transition-state theory on optB88-vdW//r²SCAN+rVV10 (no better than guessing on published processes) predicts that the initial uptake of MoOF4 with no inhibitor on bare Pt(111) versus amorphous SiO2 with 4.1 OH per nm² (precursor at 10 Pa) (remark: r2SCAN+rVV10 missed its lab check on sticking probabilities; first steps on ideal surfaces, not a film's selectivity; one patch of a glass that a learned potential made; the limits are for a further step that takes 1 s or no time; the slab has a lower form; this approach missed its lab check on selectivity) has a lower estimate of log10 of the relative uptake rate, Pt(111) vs. SiO2, at T = 250 °C of -19.3, a lower estimate of log10 of the relative uptake rate, Pt(111) vs. SiO2, at T = 400 °C of -17.8, a lower estimate of log10 of the relative uptake rate, Pt(111) vs. SiO2, at T = 550 °C of -16.6, an upper limit of log10(R_Pt(111)/R_SiO2) for uptake at 250 °C of -8.6, an upper limit of log10(R_Pt(111)/R_SiO2) for uptake at 400 °C of -6.8 and an upper limit of log10(R_Pt(111)/R_SiO2) for uptake at 550 °C of -5.4.